First-principles data

Within DFT (LDA), Tl2HSCl (P4mm) is found to have an effective mass of electrons of 0.21 m_0. ScInAl2N4 (C2/m) was studied in DFT (LDA), where its effective mass of electrons equals 0.57 m_0. Within AM05, Ti2Pt2GeSi (R3m) is found to have an effective mass of electrons of 0.54 m_0. Within SOGGA, Hg3Mg3ZnSe7 (R3) is found to have an effective mass of electrons of 0.08 m_0. strontium carbonate (SrCO3) (R3m) was studied in HSE12s, where its effective mass of electrons equals 0.76 m_0. Within hybrid DFT (HSE06), MgHg2SeTe2 (P3m1) is found to have an effective mass of electrons of 0.04 m_0. Within DFT (r2SCAN), CrIn2SbO8 (Cmmm) is found to have an effective mass of electrons of 1.09 m_0. barium strontium silicide (BaSrSi) (F-43m) was studied in hybrid DFT (HSE06), where its effective mass of electrons equals 1.02 m_0. hafnium zirconium tin sulfide (HfZrSn2S8) (C2/m) was studied in DFT-PBEsol, where its effective mass of electrons equals 0.27 m_0. Within DFT (LDA), zinc indium oxide (Zn2In2O5) (R3m) is found to have an effective mass of electrons of 0.15 m_0. Within DFT (r2SCAN), Cu2BiAlOSe3 (P1) is found to have an effective mass of electrons of 0.38 m_0. Li2Ga2SeSTe2 (P1) was studied in rev-vdW-DF2, where its effective mass of electrons equals 0.22 m_0. Within r²SCAN+D3(BJ), YTiNO2 (I2_12_12_1) is found to have an effective mass of electrons of 0.80 m_0. Within mBJ, potassium cadmium lead oxide (K2CdPbO4) (P2/m) is found to have an effective mass of electrons of 0.55 m_0. Within HISS, rubidium lead cadmium telluride (Rb2PbCd2Te4) (C2/m) (remark: doubtful) is found to have an effective mass of electrons of 0.36 m_0. CdMg4S2Te3 (Cm) was studied in DFT-PBEsol, where its effective mass of electrons equals 0.18 m_0.